r2SCAN+rVV10 predicts that Cu2HgSnTe4 in Pnma (remark: without spin-orbit coupling) has a computed electronic band gap of 0.1 eV.
DFT-PBEsol predicts that Cs2Rb2Ge4Ta2O15 in C2 has a volume per atom of 17 A^3/atom.
DFT-HSE06 gives SrV2O6 in Pbcn a computed electronic band gap of 3.4 eV.
DFT-r2SCAN predicts that Y12O12(CN2)4TeSe in P2/m has a shear modulus μ of 32 GPa and a Young's modulus (Y) of 88 GPa.
DFT-r2SCAN gives La3GaC in Pnma a volume per atom of 27 A^3/atom.
DFT-r2SCAN gives W2NiRu(110) in Cmcm (non-spin-polarized) a vacuum work function of 4.7 eV.
RPBE gives the (001) surface of Co8Ge in Pmmn a H adsorption energy (RPBE) of -0.32 eV.
DFT-r2SCAN gives NaReO3(100) in P2_1/m an E_ad (intact H2, r2SCAN) of -0.11 eV.
DFT-r2SCAN predicts that Ta4Ga2C3(0001) in P-3m1 has a vacuum work function of 4.5 eV.
DFT-r2SCAN predicts that RbNb5O13 in P2/c has a compression modulus of 93 GPa.
DFT-r2SCAN gives CsTi2OTe2 in P4/mmm an average surface energy γ_avg of the Wulff particle of 0.44 J m-2, an area fraction of the dominant facet family in the Wulff shape of 40 %, a particle flatness (Wulff model) of 2.03, an elongation of the Wulff shape of 1, a Wulff shape sphericity Ψ of 0.86 and an energy of formation for a particle 5 nanometres in size of -1.596 eV per atom.
DFT-r2SCAN gives MgTiN2 in Pmma (non-spin-polarized) a ρ_calc of 3.64 g cm⁻³ and an energy of cohesion of 5.51 eV per atom.